Calculations on CH₃C(C)CH₂/Ni(111) with rev-vdW-DF2 yield a Bader net charge Q_ads of -0.55 e, a ΔΦ_ads at an area of 0.85 nm² per adsorbate of -0.79 eV and a harmonic ν_max of the adsorbate of 3021 cm^-1.

With r²SCAN, we obtain for Al-substituting Si at the [001] symmetric tilt Σ5 (210) grain boundary in CsCl-type NiAl (one solute atom per 0.73 nm²) (remark: not checked against measurements) a segregation energy at the most stable site, relative to a substitutional site in bulk NiAl (negative = favorable segregation) of -0.28 eV.